Computed values

Formula & Symmetry & Case & Method & Remark & Result \\
\hline
orthorhombic CdZn$_2$SeTe$_2$ & No. 21 & arsenic-on-selenium substitution, 1 of 4 replaced & hybrid DFT (HSE06) & - & calculated maximum gap around the Fermi energy 0.588 eV; calculated ε(lowest unoccupied) − ε(highest occupied) 0.000 eV \\
rock-salt ScS & No. 225 & - & mBEEF & - & near-Fermi-level density of states (DOS, window half-width ≈ 0.4 eV) 0.556 states/eV per atom \\
Al4Ta2C5 & C2/m & - & DFT (PBEsol) & - & near-Fermi-level density of states (DOS, window half-width ≈ 0.4 eV) 0.155 states/eV per atom \\
monoclinic ordered Ba$_{0.5}$Sr$_{1.5}$Zn & No. 12 & neutral hydrogen interstitial, 36-atom supercell, elemental reference states & r2SCAN+SOC & doubtful: it includes the strain energy of another functional's geometry & formation energy -0.78 eV \\
tetragonal V$_5$MoFe$_4$ & No. 123 & (110) surface plane, 8.2 Å slab & DFT (PBEsol) & - & calculated band gap 0.00 eV \\
tetragonal Rh$_3$Zn & No. 139 & indium-on-zinc substitution, 1 of 8 replaced & r2SCAN+SOC & - & near-Fermi-level density of states (DOS, window half-width ≈ 0.4 eV) 0.823 states/eV per atom \\
CsRbNa2S2 & P4mm & Li substituting for Na, 1 in 8 & mBEEF & doubtful: it includes the strain energy of another functional's geometry & energy of substitution -0.12 eV \\
tetragonal Pd$_5$Cu$_4$ & No. 139 & - & DFT (r2SCAN) & - & unit-cell edge length a 8.114 Å; unit-cell edge length c 3.693 Å \\
orthorhombic CaAs$_2$ & No. 62 & (001) surface plane, 10.4 Å slab & DFT (r2SCAN) & - & γ$_{surf}$ 0.74 J m-2 \\
GdAg2 & I4/mmm & Zr substituting for Gd, 1 in 9 & DFT (r2SCAN) & - & near-Fermi-level density of states (DOS, window half-width ≈ 0.4 eV) 0.434 states/eV per atom; spin polarization around the Fermi energy 6.08 %; cell spin magnetic moment 58.35 Bohr magnetons; highest spin moment of any atom 7.168 Bohr magnetons \\
Nb2W3MoC6 & Pmm2 & P substituting for C (site 4 of 6), 16.7% P & PBEsol+DMFT & - & maximum PM-phase persistent d-shell moment 0.092 Bohr magnetons; highest instantaneous on-site magnetic moment of the d electrons 1.713 Bohr magnetons \\
monoclinic KLiZnO$_2$ & No. 12 & (100) surface plane, 9.3 Å slab & DFT (r2SCAN) & - & γ$_{surf}$ 0.68 J m-2 \\
tetragonal Rb$_3$Mn$_2$Br$_7$ & No. 139 & neutral rubidium vacancy (12-fold site), 24 atoms per supercell & PBEsol+U & not the ground state & cell spin magnetic moment 19 Bohr magnetons; highest spin moment of any atom 4.563 Bohr magnetons \\
monoclinic TaNbWMo$_3$ & No. 11 & (001) surface plane, 8.5 Å slab & DFT (r2SCAN) & - & work function Φ 4.08 eV \\
monoclinic Cd$_5$HgS$_3$Se$_3$ & No. 8 & zinc-on-cadmium substitution (site 1 of 5), 1 of 15 replaced & DFT (r2SCAN) & - & unit-cell edge length a 15.65 Å; b lattice parameter 4.240 Å; unit-cell edge length c 10.07 Å; average of the 4 shortest interatomic distances from the doping site 2.434 Å; change in average atomic volume -1.323 % \\
cubic Cs$_2$LiTlCl$_6$ & No. 225 & neutral chlorine vacancy, 30 atoms per supercell & DFT (r2SCAN) & doubtful & cell spin magnetic moment 1 Bohr magnetons \\